Calculated properties

[LAK] Cd4Pd2GaAl (P-6m2, no. 187): calculated VBM–CBM gap = 0.00 eV
[PET-OMAD-S+D3(BJ) (machine-learned potential)] TiSn2S3Se3 (P3m1, no. 156), in the unit cell of ZrSn2S3Se3: lowest optical-branch frequency at the BZ center (negative for an imaginary mode) = 24.06 cm^-1
[DFT-PBEsol] Hg2SnGeAs4 (I-4, no. 82): single-crystal elastic constant C44 = 35.05 GPa, highest Γ-point phonon frequency of the simulation cell = 246.1 cm^-1, Poisson's ratio (Voigt–Reuss–Hill average) = 0.305, longitudinal acoustic velocity (polycrystalline average) = 3.651 km/s, polycrystalline shear wave velocity = 1.935 km/s, Debye temperature Θ_D from the average sound velocity = 215.7 K
[PBEsol+DMFT] TaRu2Si (P4/mmm, no. 123): calculated VBM–CBM gap = 0.00 eV